Calculated properties

hybrid DFT (HSE06) gives the Al(i) defect in alpha-aluminium oxide (charge -2, spin 1/2, about C3 symmetry, nucleus: Al with 6 O at 2.00 to 2.14 Å, 2.41 Å from the atom with the most spin) (remark: the state is in doubt; the isotropic part lacks core polarization) an isotropic component of the aluminum-27 hyperfine interaction of 53.8 MHz and a ²⁷Al anisotropic hyperfine constant b (A∥ = a + 2b) of 1.76 MHz.
LAK predicts that HfIrSn [P-62m] (r2SCAN structure) has an a-axis ρ₀λ figure of merit in the constant-mean-free-path approximation of 292 ×10⁻¹⁶ Ω m², a (ρ₀λ)_c, constant mean free path of 13.0 ×10⁻¹⁶ Ω m² and a resistivity-mean free path product ρλ in the constant-λ approximation (from the orientationally averaged conductivity) of 35.7 ×10⁻¹⁶ Ω m².
DFT (r2SCAN) gives an O atom (bonded to 1 In and 2 Ga at 1.81 to 2.25 Å) in a-InGaZnO4 (non-defective cell, melt-quench realization 5) (remark: such values missed their lab check; a learned potential made the glass) a ¹⁷O quadrupole coupling constant (C_Q) of 5.58 MHz and an EFG tensor asymmetry of 0.62.
dielectric-dependent range-separated hybrid r2SCAN gives the S-vacancy defect in a free-standing WS2 monolayer (2H, tensile strain εxx = εyy = 2%) a thermodynamically stable charge state with the Fermi level at mid-gap of 0.00 e, a stable charge state, max. of 0.00 e and a minimum stable charge state of -1 e.
DLPNO-CCSD(T)/CBS//B3LYP-D4 plus ωB97M-V/SMD solvation predicts that the aqueous MoO2(OH)-OMoO2OH + F⁻ reaction (Mo–O cleavage, MoO3 cluster model) (3 added explicit waters, c(etchant) = 1 mol/L, via initial addition of the new group to the metal) (remark: this method missed its lab check; the vibrations don't confirm a saddle; the metal has fewer neighbors than in many solids, so may react far more easily than its film; the metal may hold too few waters; ωB97M-V's barriers on metals are below measured ones; forms with a further bridge, which can be much lower, were left out) has a Gibbs free energy barrier at 25 °C (largest rise from the reactants or any preceding minimum) of 41.7 kJ mol⁻¹ and a log10 of the Eyring rate constant per bond (s⁻¹) at 25 °C and 1 M etchant of 5.5.
B3LYP-D4/C-PCM gives the intermediate in the aqueous cleavage of the Si-Br bond of SiH(SiH3)2-Br (a cluster model of silicon after a halogen's etch) by acid hydrolysis with H3O⁺ (3 further explicit waters, etchant at 1 mol/L, associative path; at this point: adduct) an interatomic distance r(Si-Br) for the bond to the departing group of 2.635 angstrom, a new Si–O bond length of 1.968 angstrom and an angle subtended at the central atom by the added group and the leaving group of 175 °.
PBE0-D3(BJ)//ωB97X-D3(BJ) gives gaseous BMe(NEtMe) (name: (ethylmethylamido)(methyl)boron) (remark: not checked against measurements; more diffuse functions might bind the anion more; the ion is at best metastable) an adiabatic electron affinity (EA_a) of -0.25 eV and an anion vertical detachment energy of -0.03 eV.
DFT (r2SCAN) gives an In atom (bonded to 4 O; to 5 O without the defect; 3.68 Å from the defect) at interstitial H (charge +1; as a hydroxyl; nearest metals Ga at 2.5 Å, In at 2.7 Å, Zn at 2.7 Å, In at 2.9 Å and Ga at 2.9 Å) in amorphous In-Ga-Zn oxide (In:Ga:Zn = 1:2:1) (remark: not checked against measurements; a learned potential made the glass; without the cell's charged background, about 0.2 eV higher per unit of positive charge; with the core hole its sign may differ) an In 1s binding energy shift in the initial-state approximation, relative to the In mean in the pristine film of 0.29 eV and an In 1s BE shift (initial state only, same atom, defective minus pristine) of 0.18 eV.
optB88-vdW//rev-vdW-DF2 gives Al3Mo [#12] an enthalpy of formation at 298 K (harmonic approximation) of -0.313 eV/atom.
scalar-relativistic r2SCAN predicts that a neutral O atom interacting with a neutral S atom in vacuum (interaction energy as a fraction of the bare internuclear repulsion, lowest state identified) (remark: not checked against measurements) has a screening function Φ(R = 0.1 Å) of 0.521, a screening function Φ(R = 0.125 Å) of 0.457, a screening function Φ(R = 0.15 Å) of 0.406, a screening function Φ(R = 0.2 Å) of 0.324, a screening function Φ(R = 0.25 Å) of 0.258 and a screening function Φ(R = 0.3 Å) of 0.205.
rev-vdW-DF2 with spin-orbit coupling predicts that a 5-layer stack of WSe2 in AbA BcB CbC BaB AcA stacking (sites labeled bottom to top, uppercase for anions and lowercase for cations) (remark: not checked against measurements) has a difference in mean electrostatic potential at the atomic sites (layer 2 minus layer 1, counted from the bottom) of -41.6 mV, a difference in mean electrostatic potential at the atomic sites (layer 3 minus layer 2, counted from the bottom) of -1.8 mV, a difference in mean electrostatic potential at the atomic sites (layer 4 minus layer 3, counted from the bottom) of -51.8 mV and a difference in mean electrostatic potential at the atomic sites (layer 5 minus layer 4, counted from the bottom) of -61.3 mV.
ωB97M-V//ωB97X-D3(BJ) gives dissociative electron capture by gaseous SiOBr to give SiBr⁻ and atomic oxygen (remark: not checked against measurements) a thermodynamic energy threshold E_thr at 0 K of 4.33 eV.
PBE0-D3(BJ)//ωB97X-D3(BJ) gives gaseous Mo(CH3)Cl3 (remark: the singlet is spin-contaminated, so the true gap may be twice this) a S–T gap (E_singlet − E_triplet) of 38.1 kJ mol⁻¹.
DFT (r2SCAN) gives the hcp Ru(0001) / 7.3 Cl atoms per nm² / CsCl-type NiAl(110) junction (listed bottom to top, 13:7 surface-cell match, strain ≤ 1.1%, close-packed rows parallel) (remark: an idealized interface; a lower structure may exist) a chlorine net Bader charge per unit area of -5.4 e/nm².
DFT (r2SCAN) predicts that an O atom (bonded to 2 Ga and 1 Zn; to 2 Ga and 2 Zn without the defect; 3.21 Å from the defect) at an O vacancy (charge +2; the missing O was bonded to 1 In, 2 Ga and 1 Zn; nearest metals Ga at 1.9 Å, Ga at 2.2 Å, Zn at 2.3 Å, In at 2.7 Å and Ga at 3.0 Å) in amorphous phase of In-Ga-Zn-O with 2:3:1 cation stoichiometry (remark: such values missed their lab check; a learned potential made the glass) has a ¹⁷O quadrupole coupling constant (C_Q) of 6.10 MHz and an EFG tensor asymmetry of 0.27.
r2SCAN+rVV10 predicts that (ethylcyclopentadienyl)(pyrrolyl)ruthenium adsorbed on a full inhibitor layer of (dimethylamino)trimethylsilane (bound by SiMe3(NMe2) → SiC5H14N* + ½ H2; 1.9 per nm²) on clean Ru(0001) surface (1.57 nm² of surface per supercell) has a minimum Ru(molecule)–H(inhibitor) distance of 3.02 angstrom, a vertical position of the precursor's Ru atom relative to the topmost non-hydrogen atom of the unperturbed layer, positive above of 1.7 angstrom and a net QTAIM (Bader) charge of the adsorbed species of 0.00 e.